DFT results

According to ωB97M-V//ωB97X-D3(BJ), the gas-phase formation of Ga(C$_{2}$H$_{5}$)(CH$_{3}$O)$_{2}$ and C$_{2}$H$_{6}$ from Ga(C$_{2}$H$_{5}$)$_{2}$(CH$_{3}$O) and CH$_{3}$OH by protonolysis has a Eckart tunneling factor at the highest transition state (100 °C) of 4.2, a Eckart tunneling factor at the highest transition state (200 °C) of 2.3, a Eckart tunneling factor at the highest transition state (300 °C) of 1.7 and a Eckart tunneling factor at the highest transition state (400 °C) of 1.5.

According to HISS, aluminum replacing zinc neighboring the oxygen self-interstitial (Al$_{Zn}$–O$_{i}$) in IGZO [P2/m] (with its cations ordered, net spin 0 μB at charge +1 and 1 μB at charge 0, in a metastable form at charge +1) (remark: one charge is never the lowest (negative U); this method missed its lab check) has a transition level above valence band (+1/0) of 2.66 eV and a transition level below conduction band (+1/0) of 1.38 eV.

At the r²SCAN on r²SCAN+rVV10 geometries level, a slab model of the monoclinic ZrO$_{2}$ (001) surface (P21/c, free-standing, 6 cation layers) (with 3 H2O taken up on each face per 27 Å² cell) (remark: not checked against measurements; sensitive to the arrangement of H) shows a magnitude of the difference between its faces' vacuum levels of 0.00 eV.

At the HSE06 on r²SCAN+rVV10 geometries level, a bilayer of GaSe-type GaInS2 (S-Ga-In-S from the bottom) on SnS2 in AbC AccA stacking (sites lettered from the bottom, anions in capitals, strained to a common lattice) (remark: not checked against measurements) shows a calculated band gap of 1.71 eV.

At the optB88-vdW//rev-vdW-DF2 level, the Si$_{3}$H$_{8}$* → SiH$_{3}$SiH$_{2}$SiH$_{2}$* + H* step on Si-terminated t-MoSi$_{2}$(112) at a CO precoverage of 9.7 nm⁻² (1.24 nm² cell) (remark: the same calculation in rev-vdW-DF2 missed its lab check on clean surfaces' barriers; the layer has a lower arrangement that the search missed; the surface itself rearranges; counts from the reactant's rearranged layer; the top may be too high, as its layer is in a higher form than the reactant's; may include a further rebuilding of the surface; it binds differently on the clean surface; the top lies below the separated reactants or products) shows an energy of the transition state less that on the clean surface, both relative to the gas of 0.37 eV.

At the LC-ωPBE-D3(BJ)/SMD//B3LYP-D4 level, the aqueous cleavage of the Sn-O bond of Sn(OH)3-OSn(OH)2CH3 (a cluster model of a tin-oxo resist) by H2O2 (keeping its O-O bond) (3 further explicit waters, etchant at 1 mol/L, a path on which the metal first binds the new group) (remark: this method missed its lab check; the change with temperature is unreliable; the metal has fewer neighbors than in many solids, so may react far more easily than its film; the metal may hold too few waters; ωB97M-V's barriers on metals are below measured ones; forms with a further bridge, which can be much lower, were left out) shows a log10 of the Eyring rate per bond in s⁻¹ (80 °C, 1 mol/L of etchant) of 5.8.

According to RPBE//rev-vdW-DF2, NH$_{2}$ on the methylcyclopentadienyl-modified Rh(111) slab (initial MeCp surface density 1.9 per nm²) (1.57 nm² cell) (remark: the same calculation in rev-vdW-DF2 missed its lab check on clean surfaces; the clean surface's cell may differ in width) has a change in adsorption energy from the clean surface (positive if weaker) of 0.14 eV.

At the RPBE//rev-vdW-DF2 level, dissociation of adsorbed CHOH into adsorbed CH and OH on the Al-terminated (110) surface of D0₂₃ ZrAl$_{3}$ (remark: not checked against measurements) shows a reaction energy (each species adsorbed separately) of -1.99 eV.